First-principles data

Within DFT-HSE06, C on O's site in monoclinic HfO2 [P21/c] (charge +3, spin 1/2, on the O site with 3 Hf at a mean 2.08 Å, about C1 symmetry, nucleus: Hf with 7 O at 2.07 to 2.20 Å, 2.91 Å from the atom with the most spin) (remark: the isotropic part lacks core polarization) is found to have a smallest-magnitude principal value of the ¹⁷⁷Hf hyperfine tensor of 12.9 MHz, a ¹⁷⁷Hf principal hyperfine coupling constant (middle by magnitude) of 13.0 MHz and a ¹⁷⁷Hf principal hyperfine coupling constant (largest in magnitude) of 18.1 MHz.